Calculated properties

Zn<sub>0.78</sub>Ga<sub>0.12</sub>W<sub>0.1</sub>O<sub>1.26</sub> glass by DFT-r2SCAN (remark: a learned potential made the glass) -> static dielectric constant 14.7
Ta<sub>0.88</sub>Ti<sub>0.12</sub>O<sub>2.44</sub> glass by r2SCAN+rVV10 (remark: a learned potential made the glass) -> density ρ 7.326 g/cc, Young's modulus 101 GPa, average coordination number of the cations 5.68, mean bond length ⟨d⟩ 1.959 Å, ΔE<sub>form</sub> -3.05 eV/atom
As<sub>11</sub>Se<sub>89</sub> glass by r2SCAN+rVV10 (remark: a learned potential made the glass) -> density ρ 4.228 g/cc, Young's modulus 12.7 GPa, mean coordination number 2.11, mean bond length ⟨d⟩ 2.377 Å, ΔE<sub>form</sub> 0.0595 eV/atom
Ge<sub>11</sub>Sb<sub>25</sub>Se<sub>25</sub>Te<sub>39</sub> glass by r2SCAN with HSE06's shift (remark: a learned potential made the glass; this method failed a lab check: Tauc gap, between like materials) -> theoretical E<sub>g</sub> (Tauc) 0.862 eV
non-crystalline B<sub>6</sub>Co<sub>8</sub>Fe<sub>76</sub>Y<sub>10</sub> by DFT-r2SCAN (remark: a learned potential made the glass) -> density ρ 7.088 g/cc, mean coordination number 12.2, mean bond length ⟨d⟩ 2.641 Å, ΔE<sub>form</sub> 0.0926 eV/atom
amorphous Si71B29 oxide by DFT-r2SCAN (remark: a learned potential made the glass) -> static dielectric constant 3.66
Ge<sub>25</sub>Sb<sub>11</sub>Se<sub>59</sub>Si<sub>5</sub> glass by r2SCAN with HSE06's shift (remark: a learned potential made the glass; this method failed a lab check: Tauc gap, between like materials) -> theoretical E<sub>g</sub> (Tauc) 1.43 eV
Si<sub>0.61</sub>B<sub>0.28</sub>Al<sub>0.11</sub>O<sub>1.805</sub> glass by DFT-r2SCAN (remark: a learned potential made the glass) -> static dielectric constant 4.32